DFT results

Within revPBE, a neutral vacant germanium site (VGe) (site 3 of 3) in CGeSi2 (space group P3m1, #156) (cell size N_atoms = 36) is found to have a N(E) within ~0.4 eV of EF of 0.167 states/eV per atom.
Within DFT (PBE), CoP2 (space group P21/c) is found to have a shortest interatomic contact of 2.201 Å.
The (11-20) surface plane of Al2GaSb3 (space group P3m1, #156) (thickness t = 8.8 Å) was studied in HSE06@PBE, where its CBM depth below vacuum equals 3.78 eV.
Within DFT-LDA, the (101) surface of AlIn (space group P4/mmm) (10.3 Å film) is found to have a computed band gap Eg of 0.00 eV.
PtTe4W (space group P2_1/m, #11) was studied in PBE+D3(BJ), where its volume equals 25.0 Å^3/atom.
MgNSe3 (space group R-3) was studied in PBE+D3(BJ), where its E_form equals -0.05 eV/atom.
The (10-10) surface plane of N3Nb2Ta (space group P-62m, #189) (thickness t = 13.4 Å) was studied in PET-OMat-S (machine-learned potential), where its surface energy per unit area equals 2.28 J/m2.
The (110) surface of zinc-blende CdS (space group F-43m) (8.4 Å film) was studied in DFT (PBE), where its CBM depth below vacuum equals 4.35 eV. Measurements on CdS (P63mc) find an electron affinity of 4.5 eV (approximate value).